Computed values

InAgTi (Cmcm, no. 63)
functional: r2SCAN
second-order elastic constant C11: 156 GPa
second-order elastic constant C12: 70.6 GPa
second-order elastic constant C13: 57.0 GPa
second-order elastic constant C22: 159 GPa
second-order elastic constant C23: 61.5 GPa
second-order elastic constant C33: 199 GPa

AgScY2N (P4/mmm, no. 123)
functional: r2SCAN
second-order elastic constant C11: 172 GPa
second-order elastic constant C12: 37.6 GPa
second-order elastic constant C13: 57.5 GPa
second-order elastic constant C33: 217 GPa
second-order elastic constant C44: 56.9 GPa
second-order elastic constant C66: 58.4 GPa